Computed values

r2SCAN ΔSCF run on cubic diamond (carbon), B–vacancy complex (B_C–V_C), charge +1, atom: B with 3 C at 1.54 Å, part of the defect (remark: such values missed their lab check, which had only other elements; less sure, as charge may have moved towards the hole) finished: B 1s core-level binding energy shift relative to substitutional B on the C site in charge state -1 = 3.15 eV, B 1s XPS shift due to final-state effects (referenced to boron substituting for carbon in the -1 charge state) = -0.50 eV
r2SCAN ΔSCF run on cubic boron nitride, zinc dopant on a boron site, charge -1, atom: B with 4 N at 1.50 to 1.59 Å, 2.6 Å from the defect (remark: such values missed their lab check, which had only other elements) finished: B 1s core-electron binding energy shift (ΔCEBE) relative to the pristine lattice = -0.74 eV, B 1s BE shift due to initial-state effects, relative to the perfect lattice = -0.76 eV, final-state term of the B 1s CLS (referenced to the defect-free bulk) = 0.02 eV
HSE06 ΔSCF on r2SCAN geometries run on zincblende gallium arsenide (space group F-43m, no. 216), B on the As site (B_As), charge -2, atom: B with 4 Ga at 2.08 Å, part of the defect (remark: such values missed their lab check, which had only other elements; one k-point can split like atoms by about 0.3 eV) finished: B 1s core-level binding energy shift relative to substitutional B on the Ga site in charge state 0 = -3.32 eV
RPBE ΔSCF on r2SCAN+rVV10 geometries run on bare W(110), B atom (bonded to 4 H and B) of intact adsorbed B2H6, coverage 0.88 per nm² (remark: not checked against measurements; partly dissociated, with a bond stretched by over 18%; at best metastable, as a reacted form is lower) finished: B 1s CLS (reference: B bonded to 4 H and B in B2H6 gas, adsorbate-free surface WF added) = -3.33 eV
r2SCAN ΔSCF on r2SCAN+rVV10 geometries run on Mo(110), with half a layer of O in threefold hollows (2×1), B atom (in BH3; bonded to 3 H, and to O and Mo of the surface) of reacted B2H6 (split into B2H5 (on Mo and O) and H (on Mo)), coverage 0.89 per nm² (remark: not checked against measurements; other products may be lower) finished: B 1s CLS (reference: B bonded to 4 H and B in B2H6 gas, adsorbate-free surface WF added) = -1.83 eV, initial-state component of the B 1s binding-energy shift with respect to B bonded to 4 H and another B in the free B2H6 molecule (vacuum-referenced by adding the adsorbate-free surface's work function) = 1.27 eV, core-hole screening contribution to the B 1s XPS shift from B coordinated to 4 H and B in B2H6 vapor with the pre-adsorption surface work function added = -3.10 eV
r2SCAN ΔSCF on r2SCAN+rVV10 geometries run on clean (010)-oriented NiSi surface (Pnma convention, b shorter than a and c), B atom (bonded to 4 H and B) of intact adsorbed B2H6, coverage 0.89 × 10¹⁴ cm⁻² (remark: not checked against measurements; the thin slab distorts; the surface is metastable, as it has a lower form; at best metastable, as a reacted form is lower; a bond of the surface opens) finished: B 1s CLS (reference: B bonded to 4 H and B in B2H6 gas, adsorbate-free surface WF added) = -2.99 eV, initial-state component of the B 1s binding-energy shift with respect to B bonded to 4 H and another B in the free B2H6 molecule (vacuum-referenced by adding the adsorbate-free surface's work function) = 0.19 eV, core-hole screening contribution to the B 1s XPS shift from B coordinated to 4 H and B in B2H6 vapor with the pre-adsorption surface work function added = -3.18 eV
PBEsol ΔSCF on r2SCAN+rVV10 geometries run on silanol-terminated α-quartz SiO2(0001) slab (geminal SiOH: 9.7 nm⁻²), B atom (bonded to 3 F, and to O of the surface) of intact adsorbed BF3, coverage 0.70 × 10¹⁴ cm⁻² (remark: not checked against measurements) finished: E_B(B 1s) − E_B(B 1s of B bonded to 3 F in gas-phase BF3) = -2.61 eV
r2SCAN ΔSCF on r2SCAN+rVV10 geometries run on amorphous Al2O3 with 7.2 OH groups/nm², B atom (bonded to 3 Cl, and to O of the surface) of intact adsorbed BCl3, coverage 0.90 × 10¹⁴ cm⁻² (remark: not checked against measurements; one small patch, and a learned potential made the glass; the surface is metastable, as it has a lower form; a bond of the surface opens) finished: E_B(B 1s) − E_B(B 1s of B bonded to 3 Cl in gas-phase BCl3) = -1.89 eV, initial-state contribution to the B 1s core-level shift relative to B bonded to 3 Cl in gas-phase BCl3 = -0.88 eV, final-state relaxation contribution to the B 1s chemical shift from boron bonded to 3 chlorine atoms in the free BCl3 molecule = -1.01 eV
r2SCAN ΔSCF on r2SCAN+rVV10 geometries run on unpassivated silicon (100) in the p(2×2) tilted-dimer structure, B atom (bonded to 3 C, and to Si of the surface) of intact adsorbed BMe3, coverage 0.85 × 10¹⁴ cm⁻² (remark: not checked against measurements; at best metastable, as a reacted form is lower) finished: core-level B 1s binding-energy shift (relative to B bonded to 3 C in gaseous BMe3) = -3.86 eV, initial-state part of the B 1s shift (relative to B bonded to 3 C in gaseous BMe3) = -0.64 eV, final-state (screening) part of the B 1s shift (relative to B bonded to 3 C in gaseous BMe3) = -3.22 eV
r2SCAN ΔSCF on r2SCAN+rVV10 geometries run on HfO2(-111) (monoclinic, clean surface), B atom (bonded to 4 H and B; one of 2 alike) of intact adsorbed B2H6, coverage 0.76 × 10¹⁴ cm⁻² (remark: not checked against measurements; at best metastable, as a reacted form is lower) finished: ΔE_B(B 1s) relative to B coordinated by 4 H and one B in B2H6 gas = -0.76 eV, initial-state B 1s CLS vs. B with 4 H and one B as nearest neighbors in B2H6 vapor = 0.77 eV, relaxation contribution to the B 1s chemical shift, referenced to boron bonded to 4 H and one B in the free B2H6 molecule = -1.53 eV
PBEsol ΔSCF on r2SCAN+rVV10 geometries run on clean RuAl(110), B atom (in B2H4; bonded to 2 H and B, and to 2 Ru of the surface) of reacted B2H6 (split into B2H4 (on Ru) and 2 × H (on Ru)), coverage 1.00 × 10¹⁴ cm⁻² (remark: not checked against measurements; other products may be lower) finished: B 1s CLS (reference: B bonded to 4 H and B in B2H6 gas, adsorbate-free surface WF added) = -2.58 eV
PBEsol ΔSCF on r2SCAN geometries run on β-silicon nitride, B–vacancy complex (B_Si–V_N), charge 0, on the N site with 3 Si at 1.73 Å, atom: B with 3 N at 1.47 to 1.50 Å, part of the defect (remark: such values missed their lab check, which had only other elements) finished: B 1s core-level binding energy shift relative to substitutional B on the Si site in charge state -1 = 0.42 eV
r2SCAN ΔSCF run on diamond-cubic Ge (space group Fd-3m), B on Ge's site next to Si on Ge's site, at the measured lattice, charge -1, atom: B with 1 Si at 2.08 Å and 3 Ge at 2.15 to 2.16 Å, part of the defect (remark: such values missed their lab check, which had only other elements; one k-point can split like atoms by about 0.3 eV) finished: B 1s core-level binding energy shift relative to substitutional B on the Ge site in charge state -1 = -0.09 eV, initial-state component of the B 1s XPS chemical shift, referenced to boron substituting for germanium in the -1 charge state = -0.14 eV, B 1s XPS shift due to final-state effects (referenced to boron substituting for germanium in the -1 charge state) = 0.05 eV
PBEsol ΔSCF on r2SCAN+rVV10 geometries run on pristine rhodium (111) substrate, B atom (bonded to 3 C, and to 3 Rh of the surface) of intact adsorbed BMe3, coverage 1.01 × 10¹⁴ cm⁻² (remark: not checked against measurements) finished: core-level B 1s binding-energy shift (relative to B bonded to 3 C in gaseous BMe3, after adding the adsorbate-free surface's work function) = -1.88 eV
r2SCAN ΔSCF run on sinoite (disilicon dinitride oxide), B–N complex (B_Si–N_O), charge +2, atom: B with 3 N at 1.38 to 1.48 Å, part of the defect (remark: such values missed their lab check, which had only other elements; the ground state's spin is unsure; less sure, as charge may have moved towards the hole) finished: B 1s core-level binding energy shift relative to substitutional B on the Si site in charge state -1 = 1.58 eV, B 1s XPS shift due to final-state effects (referenced to boron substituting for silicon in the -1 charge state) = -0.23 eV
r2SCAN ΔSCF run on 4H-silicon carbide, B interstitial (B_i), 4H polytype, charge +3, atom: B with 4 C at 1.74 Å and 6 Si at 2.30 to 2.31 Å, part of the defect (remark: such values missed their lab check, which had only other elements) finished: B 1s core-level binding energy shift relative to substitutional B on the Si site in charge state -1 = 4.81 eV, initial-state component of the B 1s XPS chemical shift, referenced to boron substituting for silicon in the -1 charge state = 4.92 eV, B 1s XPS shift due to final-state effects (referenced to boron substituting for silicon in the -1 charge state) = -0.11 eV
r2SCAN ΔSCF run on cubic boron arsenide (space group F-43m, no. 216), As-on-B antisite defect (As_B), charge 0, atom: B with 4 As at 2.05 to 2.07 Å, 3.5 Å from the defect (remark: such values missed their lab check, which had only other elements) finished: B 1s core-electron binding energy shift (ΔCEBE) relative to the pristine lattice = 0.16 eV, B 1s BE shift due to initial-state effects, relative to the perfect lattice = 0.18 eV, final-state term of the B 1s CLS (referenced to the defect-free bulk) = -0.02 eV
PBEsol ΔSCF on r2SCAN+rVV10 geometries run on clean NiAl(110), B atom (in B2H5; bonded to 3 H and B, and to Ni and Al of the surface) of reacted B2H6 (split into B2H5 (on Al and Ni) and H (on Ni)), coverage 1.08 × 10¹⁴ cm⁻² (remark: not checked against measurements; other products may be lower) finished: B 1s CLS (reference: B bonded to 4 H and B in B2H6 gas, adsorbate-free surface WF added) = -3.16 eV
PBEsol ΔSCF on r2SCAN geometries run on wurtzite AlN (space group P63mc), B on Al's site next to a vacancy of N, charge -1, atom: B with 2 N at 1.54 to 1.55 Å and 2 Al at 2.30 to 2.38 Å, part of the defect (remark: such values missed their lab check, which had only other elements) finished: B 1s core-level binding energy shift relative to substitutional B on the Al site in charge state 0 = -2.28 eV
PBEsol ΔSCF on r2SCAN+rVV10 geometries run on pristine aluminum (111) substrate, B atom (bonded to 3 Cl, and to Al of the surface) of intact adsorbed BCl3, coverage 0.91 × 10¹⁴ cm⁻² (remark: not checked against measurements) finished: B 1s CLS relative to B coordinated to 3 Cl in an isolated BCl3 molecule, with the pre-adsorption surface work function added = -4.53 eV
HSE06 ΔSCF on r2SCAN geometries run on zinc-blende SiGe (space group F-43m), B on Si's site next to interstitial O, an ordered alloy, charge -1, atom: B with 4 Ge at 2.09 to 2.15 Å, part of the defect (remark: such values missed their lab check, which had only other elements; one k-point can split like atoms by about 0.3 eV) finished: B 1s core-level binding energy shift relative to substitutional B on the Ge site in charge state -1 = 0.33 eV
HSE06 ΔSCF on r2SCAN+rVV10 geometries run on hydroxylated wurtzite ZnO(0001) with a bridging OH density of 5.6 × 10¹⁴ cm⁻², B atom (in BCl; bonded to Cl, and to 2 O of the surface) of reacted BCl3 (split into BCl (on O) and 2 × Cl (on Zn)), coverage 0.92 × 10¹⁴ cm⁻² (remark: not checked against measurements; the slab has an unscreened polarization field; other products may be lower) finished: E_B(B 1s) − E_B(B 1s of B bonded to 3 Cl in gas-phase BCl3) = -4.27 eV
RPBE ΔSCF on r2SCAN+rVV10 geometries run on Ru(0001), with a quarter layer of O in hcp hollows (2×2), B atom (bonded to 3 Cl, and to Ru of the surface) of intact adsorbed BCl3, coverage 0.99 per nm² (remark: not checked against measurements; at best metastable, as a reacted form is lower) finished: B 1s CLS relative to B coordinated to 3 Cl in an isolated BCl3 molecule, with the pre-adsorption surface work function added = -3.74 eV
PBEsol ΔSCF on HSE06+D3(BJ) geometries run on h-BN on monolayer MoS2, B atom (bonded to 3 N at 1.44 Å; 5.1 Å into the h-BN from the interface) in a stack (remark: atoms' shifts narrowly missed their lab check; one small model of the interface) finished: core-level B 1s binding-energy shift (relative to the mean line inside the h-BN) = 0.00 eV, initial-state part of the B 1s shift (relative to the mean line inside the h-BN) = 0.00 eV, final-state (screening) part of the B 1s shift (relative to the mean line inside the h-BN) = 0.00 eV
r2SCAN ΔSCF on r2SCAN+rVV10 geometries run on bare CoSi2(111), ending in a Si-Co-Si trilayer, B atom (in BCl2; bonded to 2 Cl, and to Co of the surface) of reacted BCl3 (split into BCl2 (on Co and Si) and Cl (on Co and Si)), coverage 0.91 per nm² (remark: not checked against measurements; other products may be lower) finished: B 1s CLS relative to B coordinated to 3 Cl in an isolated BCl3 molecule, with the pre-adsorption surface work function added = -4.13 eV, initial-state B 1s binding energy shift (vs. B bound to 3 Cl in gaseous BCl3, work function of the adsorbate-free surface added) = -0.55 eV, relaxation contribution to the B 1s chemical shift relative to B bonded to 3 Cl in the free BCl3 molecule, after addition of the adsorbate-free substrate's work function = -3.58 eV
r2SCAN ΔSCF on HSE06+D3(BJ) geometries run on h-BN on monolayer WSe2, B atom (bonded to 3 N at 1.44 Å; 1.8 Å into the h-BN from the interface) in a stack (remark: atoms' shifts narrowly missed their lab check; one small model of the interface) finished: core-level B 1s binding-energy shift (relative to the mean line inside the h-BN) = -0.08 eV